Simulation summary

hydroxylated monoclinic HfO2(-111), with 2.3 terminal OH and 2.3 bridging OH per nm², band of the Si-C stretch of CH3 bonded to Si (mixed with the rock of CH3 bonded to Si; 2 modes per cell) at the reacting site after the step O-H* + SiMe2(NMe2)2 → O-SiMe2(NMe2)* + HNMe2, 1.3 nm² cell; PBEsol (remark: not checked against measurements; the product may have lower forms; rough, from few k-points); infrared intensity (per cell, summed over both in-plane directions) 61 km/mol
Si(100)-(2×1) with coadsorbed NH₂ and H (one pair per dimer, all NH₂ along one edge of the dimer row), band of the antisymmetric Si-N stretch of NH bonded to two Si (one mode per cell) at the reacting site after the step N-H* + SiMe3(NMe2) → N-SiMe3* + HNMe2, 1.2 nm² cell; rev-vdW-DF2 (remark: not checked against measurements; the product may have lower forms); infrared intensity (per cell, field normal to the surface) 110 km/mol
amorphous SiO2 with 4.1 OH per nm², band of the bend of OH bonded to Si (mixed with the Si-O stretch of OH bonded to Si; motion of the slab's own bonds; the lower in wavenumber of 2 such; one mode per cell) at the reacting site before the step O-H* + SiMe3Cl → O-SiMe2Cl* + CH4, 1.5 nm² cell; PBEsol (remark: not checked against measurements; one small patch, and a learned potential made the glass; less sure, as it couples to atoms that were held); infrared intensity (per cell, field normal to the surface) 21 km/mol
β-Si₃N₄(0001) with 6.0 NH₂/nm² and 6.0 NH/nm², band of the antisymmetric N-H stretch of weakly hydrogen-bonded NH2 bonded to Hf and Si (one mode per cell) at the reacting site after the step N-H* + Hf(OMe)4 → N-Hf(OMe)3* + MeOH, 1.5 nm² cell; PBEsol (remark: not checked against measurements; the product may have lower forms); infrared intensity (per cell, field normal to the surface) 3.9 km/mol
bare Ru(0001), band of the symmetric C-H stretch of CH3 bonded to N (4 modes per cell) at the reacting site after the step Hf(NMe2)4 → Hf(NMe2)3* + NMe2*, 1.0 nm² cell; PBEsol (remark: not checked against measurements; the product may have lower forms); infrared intensity (per cell, field normal to the surface) 70 km/mol
Ge(100)-(2×1) with coadsorbed OH and H (one pair per dimer, all OH along one edge of the dimer row), band of the bend of OH bonded to Ge (3 modes per cell) at the reacting site before the step O-H* + Hf(NEtMe)4 → O-Hf(NEtMe)3* + HNEtMe, 1.3 nm² cell; rev-vdW-DF2 (remark: not checked against measurements); infrared intensity (per cell, field normal to the surface) 94 km/mol
hydroxylated α-Al2O3(0001), with 15.3 bridging OH per nm², band of the symmetric C-H stretch of CH3 bonded to O (one mode per cell) at the reacting site after the step O-H* + Hf(MeCp)2Me(OMe) → O-Hf(MeCp)2(OMe)* + CH4, 1.4 nm² cell; PBEsol (remark: not checked against measurements; the product may have lower forms); infrared intensity (per cell, field normal to the surface) 0.8 km/mol
AlN(10-10) slab with a single H adsorbed on every top-layer N and a single NH₂ on every top-layer Al, band of the scissor of NH2 bonded to Al (6 modes per cell) at the reacting site before the step N-H* + HfCl4 → N-HfCl3* + HCl, 0.9 nm² cell; PBEsol (remark: not checked against measurements; rough, from few k-points); infrared intensity (per cell, summed over both in-plane directions) 10 km/mol
bare GaAs(110), band of the Hf-Cl stretch of Cl bonded to Hf (the higher in wavenumber of 2 such; one mode per cell) at the reacting site after the step HfCl4 → HfCl3* + Cl*, 1.4 nm² cell; r2SCAN+rVV10 (remark: not checked against measurements; the product may have lower forms); infrared intensity (per cell, field normal to the surface) 28 km/mol
4H-SiC(0001) surface with each topmost Si atom terminated by one OH group, band of the O-H stretch of hydrogen-bonded OH bonded to Si (12 modes per cell), 1.0 nm² cell; PBEsol (remark: not checked against measurements; an idealized termination; rough, from few k-points); infrared intensity (per cell, summed over both in-plane directions) 5400 km/mol